The (10-10) surface of MgZn2F6 in P-31m (17.7 Å film) was studied in vdW-DF3-opt2, where its EA equals 3.77 eV.
Within HSE, the (010) facet of Bi2InS4I in C2/m (film thickness 5.9 Å) is found to have a computed direct gap Eg,dir of 1.994 eV.